* FeTi2O2(PO4)2 (space group P21/c): r²SCAN+U and HSE06 strongest infrared line 657 cm-1, strongest infrared line's intensity 3582 km/mol, total infrared intensity 20155 km/mol, highest polar longitudinal frequency 1223 cm-1
* BaCu<sub>2</sub>ZrS<sub>4</sub> (space group I222): DFT-r2SCAN powder d 14.2 pm/V, largest d with pump and harmonic polarised alike 19.3 pm/V, Miller ratio 0.099 pm/V
* Rb2ScSi4O10F (space group I4/m), at 300 K: DFT-r2SCAN frequency below which heat is carried in 100 nm grains (50%) 126 cm-1, frequency below which heat is carried in 100 nm grains (90%) 414 cm-1
* CaZnOS (space group Pnma), at T = 300 K: DFT-r2SCAN median free path (heat carriers) 59 nm, median speed (heat carriers) 2.7 km/s, median lifetime (heat carriers) 20 ps